With r²SCAN+D3(BJ), we obtain for Nb<sub>3</sub>Te<sub>2</sub>Se<sub>4</sub> (P1) a formation energy of -0.82 eV atom⁻¹.

Calculations on V<sub>4</sub>Ru<sub>8</sub>Ga<sub>3</sub>Si (Pmmm) with PBEsol yield a formation energy of -0.44 eV atom⁻¹.